1. Cd₂LaPd [Cmcm, No. 63], (0 1 0) surface: r2SCAN+rVV10 E_surf 1.26 J m-2